Simulation summary

Cu(NH$_3$)$_3$(OH)⁺ (aq), square planar, doublet by ωB97M-V/SMD//B3LYP-D4 with no outer waters => lowest Wiberg bond order from Cu to ammonia 0.22, highest Wiberg bond order from Cu to ammonia 0.24, Wiberg bond order from Cu to hydroxide 0.30
trilayer MoS$_2$/MoS$_2$/WS$_2$ (AbA/BaB/AbA, bottom layer first), bottom-up stacking notation, uppercase anions, strained into a commensurate 1×1 cell by LDA (remark: not checked against measurements) => spacing between the facing atomic planes of layers 1 and 2 (from the bottom) 2.925 Å, spacing between the facing atomic planes of layers 2 and 3 (from the bottom) 2.939 Å